DFT-PBEsol predicts that Y3CoGaS7 in P6_3 (spins ferromagnetic) (remark: doubtful) has an energy of formation of -1.55 eV per atom.
DFT-r2SCAN gives Mg6SnSiNF in F-43m (-2.4% uniaxial strain along [111], other dimensions held) a mean distance to the nearest neighbour of 2.279 Å, a shortest distance from Mg to its first shell of neighbours of 2.075 Å and a longest distance from Mg to its first shell of neighbours of 2.240 Å.
M06-SX gives InAl2B2Sb4As in Imm2 a calculated band gap of 0.96 eV.
DFT-PBEsol predicts that Sr2LaNbO6 in C2/m has a calculated band gap of 3.17 eV.